[DFT (PBEsol)] Sc2AuAg3 [P4mm]: enthalpy of formation = -0.48 eV per atom
[TM] orthorhombic Sc2PtCuAl4 intermetallic [Amm2] (remark: doubtful: it includes the strain energy of another functional's geometry): enthalpy of formation = -0.68 eV per atom
[DFT (PBEsol)] rhombohedral Ba3Bi2Ca3H3Sb [R32]: enthalpy of formation = -0.81 eV per atom
[r2SCAN meta-GGA] HfMoTi2Si4 [Pm]: enthalpy of formation = -0.65 eV per atom
[DFT (PBEsol)] B19 IrMo [Pmma]: enthalpy of formation = -0.34 eV per atom
[DFT-LDA] hexagonal molybdenum gallium carbide (Mo2GaC) [P-6m2] (remark: doubtful: it includes the strain energy of another functional's geometry): enthalpy of formation = -0.12 eV per atom
[HSE06 hybrid DFT] Ca2Mg3Pd [R-3m] (remark: doubtful: it includes the strain energy of another functional's geometry): enthalpy of formation = -0.32 eV per atom
[r2SCAN meta-GGA] rhombohedral scandium copper carbide (Sc2Cu2C) [R-3m]: enthalpy of formation = -0.24 eV per atom
[DFT (PBEsol)] rhombohedral Hg4S4SeZn [R3m]: enthalpy of formation = -0.30 eV per atom
[DFT-LDA] tetragonal cadmium mercury selenide (CdHg4Se5) [I-4] (remark: doubtful: it includes the strain energy of another functional's geometry): enthalpy of formation = -0.27 eV per atom
[DFT (PBEsol)] Sb2OSe2 [Cmc21]: enthalpy of formation = -0.53 eV per atom
[DFT (PBEsol)] orthorhombic AlAs2Ga3Sb2 [Pmm2]: enthalpy of formation = -0.20 eV per atom
[r2SCAN meta-GGA] BaIrNiAu [R3m]: enthalpy of formation = -0.17 eV per atom
[DFT-LDA] orthorhombic PRbSe3 [Immm] (remark: doubtful: it includes the strain energy of another functional's geometry): enthalpy of formation = -0.48 eV per atom
[r2SCAN meta-GGA] tetragonal zirconium nickel silicide (ZrNiSi2) [P4mm]: enthalpy of formation = -0.51 eV per atom
[HSE06 hybrid DFT] tetragonal Hf2Bi intermetallic [I4/mmm]: enthalpy of formation = -0.16 eV per atom
[HSE06 hybrid DFT] rhombohedral potassium gold antimonide (K5AuSb2) [R-3m]: enthalpy of formation = -0.53 eV per atom
[r2SCAN+SOC] Al5P3AsSb [R3m]: enthalpy of formation = -0.58 eV per atom
[PBEsol+D3(BJ)] trigonal Ga2STe3Tl2 [P3m1] (remark: doubtful: it includes the strain energy of another functional's geometry): enthalpy of formation = -0.11 eV per atom
[rVV10] BN [P-6m2]: enthalpy of formation = -1.32 eV per atom; vs experiment: BN (hexagonal, P63/mmc): formation enthalpy -60.7 kcal/mol (298 K, combustion calorimetry)
[PET-MAD-S 1.6 (machine-learned potential)] Ag2Zn3 [P-3m1]: enthalpy of formation = 0.05 eV per atom
[DFT-LDA] NbWS4 [P2/m] (remark: doubtful: it includes the strain energy of another functional's geometry): enthalpy of formation = -0.90 eV per atom
[DFT (PBEsol)] trigonal cadmium mercury manganese telluride (Cd3HgMn2Te6) [P3m1] (remark: not the ground state): enthalpy of formation = -0.17 eV per atom
[SCAN] monoclinic CrRbSTe [Cm] (remark: doubtful: it includes the strain energy of another functional's geometry): enthalpy of formation = -0.97 eV per atom